Calculated properties

AgFeO2 (silver iron oxide) [C2/c, monoclinic]
functional: DFT (PBEsol)
net magnetic moment μ: 0.26 Bohr magnetons per atom

zircon-type gadolinium chromate(V), (110) surface, t_film = 5.1 Å
functional: PBEsol+SOC
net magnetic moment μ: 1.33 Bohr magnetons per atom

La2Fe2Al2C [C2/m], (010) surface, 8.4 Å film
functional: HSE06 hybrid DFT
electronic density of states near the Fermi level (within about 0.2 eV): 0.456 states/eV per atom

Rh3Pt (0001) [P63/mmc, hexagonal], t_film = 4.4 Å
functional: r²SCAN+SOC
surface energy γ: 1.92 J/m2

Hf4FeZn [P4/mmm, tetragonal]
functional: DFT (PBEsol)
second-order elastic constant C33: 169.6 GPa
second-order elastic constant C44: 68.54 GPa
Hill-averaged Poisson ratio: 0.304
polycrystalline longitudinal sound velocity: 4.060 km/s
shear sound speed (polycrystalline): 2.154 km/s
Debye temperature derived from elastic moduli: 273.7 K

RbTlIn2I2Cl2 [P2/m]
functional: DFT (PBEsol)
cell volume per atom: 38.2 Å³ per atom

Nb2WS5Se [Cm, monoclinic]
functional: r²SCAN+D3(BJ)
cell volume per atom: 19.3 Å³ per atom

NiAl5 (110) [P4/mmm, tetragonal], t_film = 7.9 Å
functional: HSE06 hybrid DFT
remark: doubtful
electronic density of states near the Fermi level (within about 0.2 eV): 0.361 states/eV per atom